- C [Fd-3m, no. 227], substitutional magnesium atom next to a substitutional silicon atom, charge +1, spin 1/2, about Cs symmetry, nucleus: C with 4 C at 1.48 to 1.57 Å, 1.48 Å from the atom with the most spin, mean of 2 alike: DD-PBE0 on HSE06 geometries (remark: probably depends on the cell's size) isotropic ¹³C hyperfine coupling a -8.35 MHz, axial ¹³C hyperfine coupling b (A∥ = a + 2b) 2.77 MHz, net spin on the atom (in its Voronoi cell) 0.012 electrons
- 3C-SiC [F-43m], B on C's site next to B on C's site, 3C polytype, charge -1, spin 1/2, about C2v symmetry, nucleus: C with 4 Si at 1.88 to 1.89 Å, 6.19 Å from the atom with the most spin, mean of 2 alike: r2SCAN on HSE06 geometries (remark: in a test radical the isotropic part was over 25% off the all-electron value) isotropic ¹³C hyperfine coupling a 3.34 MHz, axial ¹³C hyperfine coupling b (A∥ = a + 2b) 1.43 MHz